| crystal | space group | theory | result |
|---|---|---|---|
| orthorhombic SbOF3 | Cmcm | r2SCAN with spin–orbit coupling | valence spin splitting 0.00 meV; valence spin splitting coefficient α 0.00 eV Å; conduction spin splitting 0.00 meV; conduction spin splitting coefficient α 0.00 eV Å |
| hexagonal Sc3Zn2In3 | P-62m | r2SCAN | volume 21 Å³ per atom |
| orthorhombic SrAuScSe3 | Cmcm | r2SCAN shifted to the HSE06 gap | refractive index at long wavelengths 2.84; electronic permittivity 8.05; refractive index at 589 nm 3.23; birefringence at long wavelengths 0.186; birefringence at 589 nm 0.271; onset of direct absorption at 1 per μm 1.88 eV |
| La2Mg5Ag5 | Pmmm | r2SCAN | unscreened plasma energy of free electrons 3.95 eV; least unscreened plasma energy over polarisations 3.58 eV; lowest plasmon 9.21 eV; plasmonic quality −ε1/ε2 at 633 nm 1.0; sunlight absorbed by an opaque piece 32 %; daylight through a 10 nm film 37 % |